Simulation summary

4H-silicon carbide, As-vacancy pair (As(Si)–V(Si))
functional: HSE06 hybrid DFT
remark: As_Si–v_Si can rearrange into a lower defect; v_Si(-4) may not be converged; v_Si can rearrange into a lower defect
binding energy of the complex (n-type limit, EF = Ec, isolated defects minus complex): 1.84 eV

IGZO (InGaZnO4) in P2/m, vacancy-H pair (V(O)–H(i)), ordered arrangement of the alloy atoms
functional: r2SCAN meta-GGA
remark: v_O–H_i(+3) may not be converged
binding energy of the complex ((V(O)–H(i))^{3+} from V(O)^{2+} + H(i)^{+}, isolated defects minus complex): -0.35 eV

anatase TiO2 in I41/amd, F on O's site next to N on O's site
functional: HSE06 hybrid DFT
remark: F_O–N_O(+8) may not be converged; the host may rearrange around N_O(+7); N_O(+7) may not be converged
binding energy of the complex ((F(O)–N(O))^{8+} from F(O)^{+} + N(O)^{7+}, isolated defects minus complex): -1.38 eV

monoclinic HfO2 in P21/c, Sr on Hf's site next to a vacancy of O
functional: r2SCAN meta-GGA
binding energy of the complex ((Sr(Hf)–V(O))^{0} from Sr(Hf)^{2-} + V(O)^{2+}, isolated defects minus complex): 1.98 eV
binding energy of the complex ((Sr(Hf)–V(O))^{-} from Sr(Hf)^{2-} + V(O)^{+}, isolated defects minus complex): 1.28 eV
binding energy of the complex ((Sr(Hf)–V(O))^{2-} from Sr(Hf)^{2-} + V(O)^{0}, isolated defects minus complex): 0.39 eV

indium phosphide (InP), S-vacancy pair (S(P)–V(In))
functional: HSE06 hybrid DFT
remark: S_P–v_In(+1) can rearrange into a lower defect; S_P–v_In can rearrange into a lower defect; v_In(0) can rearrange into a lower defect; the host may rearrange around v_In(0); v_In can rearrange into a lower defect
binding energy of the complex (p-type limit, EF = Ev, isolated defects minus complex): 0.41 eV

ordered Hf0.5Zr0.5O2 in Pc, W-H pair (W(Hf)–H(i)), ordered arrangement of the alloy atoms
functional: HSE06 hybrid DFT
remark: some electrons of W_Hf–H_i(-5) may be the host's own; W_Hf–H_i(-5) may not be converged; the host may rearrange around W_Hf–H_i(-5); some electrons of W_Hf(-6) may be the host's own; W_Hf(-6) may not be converged; the host may rearrange around W_Hf(-6)
binding energy of the complex (n-type limit, EF = Ec, isolated defects minus complex): 0.17 eV

hexagonal lanthanum oxide in P-3m1, F-Ge pair (F(O)–Ge(La))
functional: HSE06 hybrid DFT
remark: the host may rearrange around F_O–Ge_La(-2)
binding energy of the complex ((F(O)–Ge(La))^{2-} from F(O)^{+} + Ge(La)^{3-}, isolated defects minus complex): 0.58 eV

rutile GeO2 in P42/mnm, F on O's site next to Ga on Ge's site
functional: HSE06 hybrid DFT
binding energy of the complex (p-type limit, EF = Ev, isolated defects minus complex): 0.47 eV
binding energy of the complex (EF = Ev + Eg/2, isolated defects minus complex): 0.70 eV
binding energy of the complex (n-type limit, EF = Ec, isolated defects minus complex): 0.70 eV
binding energy of the complex (neutral defects, isolated defects minus complex): 4.21 eV

rhombohedral perovskite lanthanum aluminate, Mg-Mg pair (Mg(Al)–Mg(Al))
functional: PBE0
remark: the host may rearrange around Mg_Al–Mg_Al(+2)
binding energy of the complex ((Mg(Al)–Mg(Al))^{2+} from Mg(Al)^{+} + Mg(Al)^{+}, isolated defects minus complex): 0.51 eV

θ-Al2O3 in C2/m, vacancy of Al next to interstitial H
functional: r2SCAN meta-GGA
remark: v_Al(-3) may not be converged
binding energy of the complex ((V(Al)–H(i))^{2-} from V(Al)^{3-} + H(i)^{+}, isolated defects minus complex): 3.14 eV

monoclinic zirconia, N-Si pair (N(O)–Si(Zr))
functional: r2SCAN meta-GGA
remark: the host may rearrange around N_O(+3)
binding energy of the complex ((N(O)–Si(Zr))^{3+} from N(O)^{3+} + Si(Zr)^{0}, isolated defects minus complex): 2.47 eV

β-silicon nitride, Al-Hf pair (Al(Si)–Hf(Si))
functional: PBE0
binding energy of the complex ((Al(Si)–Hf(Si))^{0} from Al(Si)^{0} + Hf(Si)^{0}, isolated defects minus complex): 0.08 eV
binding energy of the complex ((Al(Si)–Hf(Si))^{-} from Al(Si)^{-} + Hf(Si)^{0}, isolated defects minus complex): -0.03 eV